{"compound": "trigonal V₆Ca₂Ba₈O₂₅", "space_group": "P3", "method": "HSE06", "calculated least direct gap [eV]": 3.87}
{"compound": "tetragonal Ti₂Fe₂TeSe", "space_group": "P4̄m2", "method": "r²SCAN+rVV10", "calculated least direct gap [eV]": 1.66}
{"compound": "monoclinic WCu₃AsSe₃", "space_group": "P2", "system": "no spin", "method": "r2SCAN", "calculated least direct gap [eV]": 1.29}
{"compound": "tetragonal MgAg₂SiS₄", "space_group": "I4̄", "method": "HSE06", "calculated least direct gap [eV]": 3.19}